amorphous InGaZnO4 of low density (4.75 g/cm³), In atom (neighbours O at 2.05, 2.06, 2.07 and 2.11 Å; nearest metal Ga at 2.89 Å; 2.97 Å from the defect) at an O vacancy (charge +2; the missing O was bonded to 2 In and 2 Zn; nearest metals Zn at 1.9 Å, Zn at 2.3 Å, In at 2.3 Å, In at 3.0 Å and Zn at 3.3 Å) by r2SCAN ΔSCF (remark: not checked against measurements; a learned potential made the glass; the structure isn't a minimum in HSE06; includes a lasting rearrangement of the glass; without the cell's charged background, about 0.2 eV higher per unit of positive charge) => indium 3d core-level binding energy minus its mean value in the film without defects 0.04 eV